1. Y3Al4Si5 (space group R-3m): r2SCAN energy of formation -0.48 eV/atom
2. GaAlSbAs (space group I2_12_12_1): r²SCAN+rVV10 net moment 0.00 μB/atom
3. Mn2AlSiAs4 (space group I-4): r2SCAN shear modulus 18 GPa, Young's modulus 50 GPa
4. BaSr3Al8 (space group Pmm2): r2SCAN volume 25.7 Å³/atom
5. NbNF (space group Imma): r2SCAN bulk modulus 117 GPa
6. NaCu15Zn8Sn8S32 (space group P-4): r²SCANh net moment 0.00 μB/atom
7. Be2SeS (space group I-42d): HSE06 calculated band gap 3.67 eV
8. Zn2Al (space group P-3m1), face: (0 0 1): r²SCAN+rVV10 mean surface energy of the equilibrium shape 0.92 J/m², flatness of the equilibrium shape 1, elongation of the equilibrium shape 1.05, sphericity of the equilibrium shape 0.90, formation energy of a 5 nm particle 0.138 eV per atom, share of the equilibrium shape on {0001} 20 %
9. Sc2ZnSbI (space group R-3m): r2SCAN density 5.09 g/cm³, energy above competing phases 31 meV/atom, states at Fermi level 0.53 per eV per atom
10. KLiO (space group P4/nmm): HSE06 net moment 0.00 μB/atom
11. Na2Li8O5 (space group I4/mmm): r2SCAN density 2.30 g/cm³, energy above competing phases 8 meV/atom, cohesive energy 3.78 eV/atom
12. Fe21Ge4BAs3 (space group P-3m1): r2SCAN energy of formation -0.01 eV/atom
13. Sr3Ca3Sc2Ir2O12 (space group R32): r2SCAN calculated band gap 2.82 eV
14. Ti6TaZn3Ga18 (space group P4mm): r2SCAN energy of formation -0.36 eV/atom
15. BaCu6Si2 (space group Cmcm), (112) facet: r2SCAN work function 3.63 eV
16. Ta4WMo2As2 (space group I4/mmm): r²SCAN+rVV10 net moment 0.00 μB/atom
17. HfNb3C3 (space group I4132): r2SCAN net moment 0.00 μB/atom
18. KCuZrTeSe2 (space group C2/m): r2SCAN net moment 0.00 μB/atom
19. LaPrNi8Ru2 (space group C222): r2SCAN (remark: 4f levels left out) calculated band gap 0.00 eV
20. Mn3Ir2Sb3 (space group Imm2), elements: metals: r2SCAN energy of the cheapest swap of two unlike atoms 1.49 eV
21. Pd2Cu8AgAu13 (space group P4mm), (102) facet: r2SCAN surface energy 1.13 J/m2
22. ZnTi3N2 (space group P63/mmc), (10-10) surface: r2SCAN work function 3.34 eV
23. As2SeS2 (space group P2_1/c): r²SCAN+rVV10 volume 24.1 Å³/atom
24. Y6Al2O (space group Fm-3m): r2SCAN energy of formation -0.86 eV/atom